{"formula": "GdRuPdSi2", "sg": "I-4m2", "xc": "SevenNet-l3i5 (machine-learned potential)", "single-crystal elastic constant C44 [GPa]": 46.58}
{"formula": "TiVO4", "sg": "Pmn2_1", "case": "(100) surface, t_film = 8.7 Å", "xc": "r²SCAN", "remark": "doubtful: it includes the strain energy of another functional's geometry", "surface energy σ [J m-2]": 1.25}